HSE06 hybrid DFT predicts that a gallium vacancy defect complexed with tin incorporated on the gallium sublattice in zinc-blende GaAs (space group F4̄3m) (charge 0, spin 1, about Cs symmetry, nucleus: Ga with 4 As at 2.44 to 2.47 Å, 2.44 Å from the atom with the most spin) (remark: probably depends on the cell's size) has a Voronoi atomic spin population ρ of 0.009 electrons, a spin-up minus spin-down s occupation in the atom's PAW sphere of -0.003 electrons, a net p-electron spin within the atom's projector augmented-wave sphere of 0.001 electrons and a d-orbital spin population in the atom's PAW sphere of 0.007 electrons.
GGA-PBEsol gives diffusion of the pair of substitutional Zn and a vacancy on Ni sites along the Σ3 (112)[11̄0] symmetric tilt grain boundary in CsCl-type NiAl (remark: not checked against measurements) a defect segregation energy with respect to bulk NiAl (negative = bound) of -0.47 eV.
r²SCAN with semicore states predicts that an O atom (bonded to 4 In at 2.14 to 2.45 Å) in amorphous oxide of In and Ga in the atomic ratio 3:1 (melt-quench model no. 7, without defects) (remark: such values missed their lab check; a learned potential made the glass) has a ¹⁷O C_Q of -3.94 MHz.
harmonic transition-state theory on r²SCAN+rVV10//rev-vdW-DF2 gives the reaction SiH2Cl2* → SiH2Cl* + Cl* on Ni/Si-terminated NiSi(111) precovered with 1.9 (Cp) per nm² (1.54 nm² cell) (remark: the same calculation in rev-vdW-DF2 missed its lab check on clean surfaces' barriers; getting through the layer probably has a higher barrier; only an estimate, as no saddle converged) a log10 of the backward rate constant in site⁻¹ s⁻¹ at 300 °C and unit coverages of -2.0 and a log10 of the reactive sticking probability at 300 °C, assuming no blocking by the layer of -0.2.
PBEsol on r²SCAN geometries gives manganese diffusing by the vacancy mechanism in VN (space group P6̄m2) (replacing vanadium, with a vanadium-site vacancy as its partner) (remark: the same calculation in r2SCAN missed its lab check) a diffusion activation energy at constant vacancy concentration of 2.54 eV.
r²SCAN+rVV10 gives a gain peak (mostly the symmetric C-H stretch of CH3 bonded to Si; the lower in wavenumber of 2 such) in the infrared difference spectrum (after less before, reacting groups only, field normal to the surface, 20 cm-1 line width) of the step SiMe3Cl → SiMe3* + Cl* on bare monoclinic HfO₂ (1̄11) slab (computational cell 1.3 nm² in area) (remark: not checked against measurements; the product may have lower forms) an infrared intensity per cell of a single line as high as the gain peak of 2.4 km/mol.
DD-r²SCAN predicts that a substitutional selenium dopant complexed with a substitutional bismuth dopant in diamond cubic Si (space group Fd3̄m) (spin-polarized, total moment 0 μB at charge state +1 and 1 μB at charge state 0) (remark: it has rearranged away from the named sites; such values missed their lab check) has a luminescence band width at 0 K for capture of an electron by the defect with charge +1 of 0.07 eV and a 0 K emission peak width (FWHM) for capture of a VBM hole by the 0 charge state of 0.08 eV.
HSE06 hybrid DFT gives interstitial hydrogen complexed with zinc incorporated on the aluminum sublattice in wurtzite AlN (charge -1, spin 1/2, about Cs symmetry, nucleus: Al with 4 N at 1.84 to 1.91 Å, 3.9 Å from the atom with the most spin, mean of 2 alike) (remark: this charge is never the stable one; the isotropic part lacks core polarization) an a_iso(²⁷Al) of 38.1 MHz and a ²⁷Al dipolar hyperfine coupling b (A∥ = a_iso + 2b) of 3.50 MHz.
HSE06 on r²SCAN geometries predicts that a Ga atom (bonded to 5 O; 3.29 Å from the defect) at interstitial H (charge -1; as H on metal; nearest metals In at 1.9 Å, Ga at 1.9 Å, Zn at 2.0 Å, Ga at 3.1 Å and Ga at 3.3 Å) in amorphous phase of In-Ga-Zn-O with 1:3:2 cation stoichiometry (remark: such values missed their lab check; a learned potential made the glass; usually not the lowest form at this charge) has a ⁷¹Ga quadrupole coupling constant (C_Q) of 21.3 MHz.
CCSD(T)//ωB97X-D3(BJ) predicts that the gas-phase dissociation InMe2(SiCl3) → InMe(SiCl3) + CH3 (remark: not checked against measurements) has a bond dissociation energy (BDE) at 0 K of 2.69 eV.
r2SCAN meta-GGA predicts that a Ga atom (bonded to 5 O; 2.98 Å from the defect) at an O vacancy (charge +2; the missing O was bonded to 2 Ga and 1 Zn; nearest metals Zn at 2.8 Å, Ga at 2.9 Å, Ga at 3.0 Å, Zn at 3.0 Å and Ga at 3.3 Å) in amorphous Ga-Zn oxide (Ga:Zn = 1:2) (remark: such values missed their lab check; a learned potential made the glass; includes a lasting rearrangement of the glass) has a ⁷¹Ga quadrupole coupling constant (C_Q) of 23.6 MHz and an EFG asymmetry parameter η of 0.53.
RPBE ΔSCF on r²SCAN+rVV10 geometries gives an Al atom (in C2H6Al; bonded to 2 C, and to 5 Cu of the surface) of the adsorbed product of the step AlMe3 → AlMe2* + Me* on bare Cu(110) surface (coverage 0.93 × 10¹⁴ cm⁻²) (remark: its lab check passed, but had no case like this; its calibration, in a metal, may not carry over; the product may have lower forms) an EB(Al 2p3/2) (EF = 0, calibrated to one experimental line) of 72.66 eV.
r²SCAN+rVV10 predicts that a C atom (bonded to 3 H and N; the higher in binding energy of 2 such) of intact adsorbed 1,3-dimethylimidazol-2-ylidene on hydroxyl-covered monoclinic ZrO₂(1̄11) with a bridging OH density of 4.5 × 10¹⁴ cm⁻² (coverage 0.75 × 10¹⁴ cm⁻²) (remark: a bond of the surface opens) has an internuclear distance of the carbon-hydrogen bond of 1.09 Å, an internuclear distance of the carbon-nitrogen bond of 1.46 Å and a height z (z = 0 at the top heavy atom of the adsorbate-free surface) of 1.7 Å.
r2SCAN meta-GGA predicts that sphalerite-structure GaN:(Ca,Sn) with 25 at.% Ca and 25 at.% Sn relative to all cations (zero external stress, random alloy modelled by one Ga₂₄Ca₁₂Sn₁₂N₄₈ SQS) (remark: not checked against measurements) has a unit-cell parameter a of 4.799 Å.
PBEsol on rescaled r²SCAN geometries gives a free-standing 1.01 nm diameter [100] nanowire of TiAl (space group P4/mmm) (Miller indices referred to the four-atom cell, 20 atoms per repeat, Al₁₀Ti₁₀, at 300 K, current parallel to the wire axis) (remark: not checked against measurements) a ballistic Landauer conductance of 3.74 G₀, a ballistic electrical conductance divided by cross-section area of 0.363 ×10¹⁵ S/m², a ballistic conductance per unit area relative to bulk of 0.405, a conductivity relative to bulk at the same constant relaxation time of 0.148 and a majority-spin fraction of the ballistic conductance of 61 %.
r²SCAN + Landauer transport gives the Σ7(321)[1̄11] symmetric tilt GB of CsCl-type RuAl with Co replacing Al (boundary loaded with 1.0 solute atoms per nm²) (remark: this method missed its lab check on pure metals' clean boundaries; what a magnetic solute adds depends strongly on the functional; may not be converged) a ΔγGB (specific resistance change from the clean GB) of -0.040 fΩ m², an area-specific resistance of 1.07 fΩ m², an average electron reflection coefficient of 59.5 % and a Landauer conductance per unit area of 0.5537 ×10¹⁵ S/m².